Calculated properties

formula  symmetry  theory  monolayer ionization potential [eV]  vacuum level offset ΔE_vac between the two sides of an isolated layer [eV]  computed Eg(monolayer) − Eg(bulk) [eV]  net magnetic moment per unit area of a freestanding monolayer [μB per nm²]  area-normalized exfoliation energy [meV/Å^2]
Ni2Te  P-3m1  r²SCAN+rVV10  4.26  0.00  0.00  0  28.0
Th2IrCl2  P-3m1  r²SCAN+rVV10  4.31  0.00  0.00  0  14.5
Lu2TaC2  R-3m  r²SCAN+rVV10  4.31  0.00  0.00  0  166.7
3R-TaSe2  R3m  optB86b-vdW  5.53  0.00  0.00  0  26.7
Th2TeI2  R-3m  optB86b-vdW  4.17  0.00  0.00  0  19.2
NbBS  R3m  r²SCAN+rVV10  5.38  0.00  0.00  0  25.4
PtTh2Cl2  P-3m1  r²SCAN+rVV10  3.92  0.00  0.00  0  14.8
HfSCl  Pmmn  r²SCAN+rVV10  4.78  0.00  0.00  0  17.8
1T-HfTe2  P-3m1  r²SCAN+rVV10  4.82  0.00  0.00  0  19.9